Simulation summary

TiCl3 (space group P31) by r²SCAN+U+rVV10 => bulk elastic modulus 18 GPa
Ca2AgIn8 (space group P4/mmm) by r²SCAN => bulk elastic modulus 46 GPa